Calculated properties

compound	symmetry	method	mean distance from the Pt site to its 4 nearest neighbours [Å]
platinum diphosphide (PtP₂)	C2/c, No. 15	r²SCAN	2.334